Computed values

## WMoSe2Te2 (P-6m2, hexagonal), I incorporated on the Se sublattice (I_{Se}), substituted fraction x = 1/8
vdW-DF-cx results
calculated largest energy gap near the Fermi level: 0.469 eV
calculated occupied-unoccupied gap: 0.000 eV

## Mg2BeCd2Te5 (Cm, monoclinic), S incorporated on the Te sublattice (S_{Te}) (site 3 of 5), substituted fraction x = 1/15
PBEsol results
calculated largest energy gap near the Fermi level: 1.251 eV
calculated occupied-unoccupied gap: 1.251 eV